Calculated properties

Ti5Sn (Cmmm); PET-OMAD-S (machine-learned potential) (remark: doubtful: it relaxed to a cell whose proportions differ from the given one's by over 8%); lowest Γ-point phonon frequency excluding acoustic modes (imaginary reported as negative) 126.7 cm^-1